formula & space group & case & functional & result \\
\hline
simple cubic Sb & - & initial space group: Pm-3m & r²SCAN+D3(BJ) & energy relative to the R-3m structure 0.00 meV/atom \\
CoNiPdRu & Pmmm, No. 47 & - & PET-OMat-S (machine-learned potential) & formation energy 0.20 eV per atom \\